Calculated properties

r2SCAN+rVV10 predicts that AgBiC2O6 [R-3] has a net spin moment of 0.0 μB/atom.
hybrid DFT (HSE06) gives SrNaAs [P-62m] a theoretical direct gap Eg^dir of 1.55 eV.
DFT (r2SCAN) predicts that KSiBS4 [I222] has an atomic volume of 24 Å^3/atom.
hybrid DFT (HSE06) gives RbPdCrF6 [F-43m] a theoretical E_gap of 3.5 eV.
r2SCAN+U+rVV10 gives CrVO4H [P21] a net spin moment of 0.6 μB/atom.
HSEsol gives ZrI2Br [Amm2] an atomic volume of 38 Å^3/atom.
r2SCAN+rVV10 predicts that SnTl2S3 [P21/m] has an energy release (−ΔE) on reactive uptake of O2 of 4.21 eV per molecule and a first-step O2 uptake by mass of 15.4 %.
r2SCAN+rVV10 gives Sr(HSO4)2·H2O [C2] a net spin moment of 0.0 μB/atom.
r2SCAN+rVV10 gives LaOSe [Cmce] a ΔEf of -2.9 eV per atom.
DFT (r2SCAN) gives Lu2Se3 [Pnma] a net spin moment of 0.0 μB/atom.
r2SCAN+rVV10 gives MoNiPb2O6 [Fm-3m] a ΔEf of -1.6 eV per atom.
DFT (PBE) gives H3B7O9 [R3] a volumetric mass density of 0.70 g/cc, a formation energy ΔEcp relative to the most competing phases of 24 meV per atom and an energy of cohesion of 5.99 eV per atom.